With DFT-PBE, we obtain for orthorhombic Nb$_2$HfPb$_3$O$_9$ (No. 65) ((001) plane strained biaxially by +1.2%) an average DOS within approximately ±0.4 eV of the Fermi level of 0.308 states/eV per atom and an average in-plane stress (tensile positive) of 3.789 GPa.
Calculations on B2 CdCa (No. 221) with DFT (r2SCAN) (remark: doubtful: it includes the strain energy of another functional's geometry) yield an E$_{form}$ of -0.37 eV per atom.
With DFT-PBE, we obtain for cubic ordered Ba$_{0.5}$Sr$_{0.5}$Hf$_{0.5}$Ti$_{0.5}$O$_3$ (No. 216) (remark: without LO-TO splitting) a highest Γ-point phonon frequency of 785 cm^-1.
Calculations on rhombohedral ordered Ti$_{0.5}$Zr$_{0.5}$O$_2$ (No. 166) (at 10 GPa) with DFT-PBEsol yield a volume of 9.6 Å3/atom.